Calculated properties

Q: What does GGA-PBEsol give for the band of the O-H stretch of hydrogen-bonded OH bonded to In and Zn (one mode per cell) at the reacting site after the step O-H* + O-AlMe2* → (O)2AlMe* + CH4 (earlier: AlMe3 monomer binds at O-H and loses Me as CH4) on amorphous InGaZnO4 with 6.9 OH per nm² (1.2 nm² cell) (remark: not checked against measurements; one small patch, and a learned potential made the glass; another conformer than in r2SCAN+rVV10; the product may have lower forms)?
A: The infrared band strength per cell for out-of-plane polarisation is 8.0 km/mol.